Calculated properties

## VRuAs [Pnma]
DFT-PBE results
formation energy: -0.3 eV per atom

## LiCdCoF6 [C2/c]
r²SCAN+U results
formation energy: -2.5 eV per atom

## K2Mg(CO3)2 [R-3m]
DFT (r2SCAN) results
formation energy: -2.1 eV per atom

## In2Ta3Cl9 [C2/m]
r²SCAN+rVV10 results
formation energy: -1.4 eV per atom

## Mn3NbO6 [P1]
DFT (r2SCAN) results
formation energy: -2.3 eV per atom

## Nb2Pb2C [P-3m1]
DFT (r2SCAN) results
formation energy: -0.2 eV per atom

## Na2BaF4 [Pnma]
DFT (r2SCAN) results
formation energy: -3.4 eV per atom

## BaSi2O4S [F-43m]
hybrid DFT (HSE06) results
formation energy: -2.4 eV per atom

## LiBeTaO4 [I-4]
DFT-PBE results
formation energy: -2.6 eV per atom

## LaLuSeS2 [Cmc21]
r²SCAN+rVV10 results
formation energy: -2.4 eV per atom

## Ru5Be3 [I4/mcm]
DFT (LDA) results
formation energy: 0.0 eV per atom

## Ir4PtB2 [P-3m1]
DFT (r2SCAN) results
formation energy: -0.2 eV per atom

## Sr2LaSbO6 [R-3]
r²SCANh results
formation energy: -2.8 eV per atom

## CsMnCu3As2 [Pnma]
r²SCAN+rVV10 results
formation energy: -0.3 eV per atom

## GdPt6Tl [Fm-3m]
DFT (r2SCAN) results
formation energy: -0.5 eV per atom

## CaNbN2 [R-3m]
DFT (r2SCAN) results
formation energy: -1.4 eV per atom

## RbYbH3 [Pm-3m]
DFT-PBE results
formation energy: -0.3 eV per atom

## AgCo2F6 [P1]
r²SCAN+U results
formation energy: -2.0 eV per atom

## Pa2NiSbP [P63/mmc]
DFT (r2SCAN) results
formation energy: -0.9 eV per atom

## Cs2LiRuO4 [Cmc21]
DFT (r2SCAN) results
formation energy: -1.5 eV per atom

## W6OsBe [Pm-3]
DFT (r2SCAN) results
formation energy: 0.1 eV per atom

## CsAuHg [Imm2]
DFT-PBE results
formation energy: -0.2 eV per atom

## DyBS3 [P63/m]
DFT (r2SCAN) results
formation energy: -1.3 eV per atom

## AlPO4 [C222]
DFT (r2SCAN) results
formation energy: -2.8 eV per atom
measured: AlPO4 (hexagonal, P3121): formation enthalpy = -1733 kJ/mol, or -2.9936 eV/atom (298 K)

## CsSb(PO4)2 [P-3]
r²SCAN+rVV10 results
formation energy: -2.2 eV per atom

## Na(HF)2F·H2O [C2/m]
r²SCAN+rVV10 results
formation energy: -1.8 eV per atom

## Pb3(AsO4)2 [C2]
DFT (r2SCAN) results
formation energy: -1.5 eV per atom
measured: Pb3(AsO4)2 (P21/c): formation enthalpy = -1780.2 kJ/mol, or -1.4193 eV/atom (298 K)

## Ta5WTe4 [C2/m], no spin
r²SCAN+rVV10 results
formation energy: -0.3 eV per atom

## InIrS [Pmn21]
DFT (r2SCAN) results
formation energy: -0.4 eV per atom

## LiMnO4 [Cmcm]
DFT (r2SCAN) results
formation energy: -1.5 eV per atom

## LiCaCoF6 [C2/c]
r²SCAN+U results
formation energy: -3.1 eV per atom

## RbCoGe2O6 [R3]
r²SCAN+rVV10 results
formation energy: -1.8 eV per atom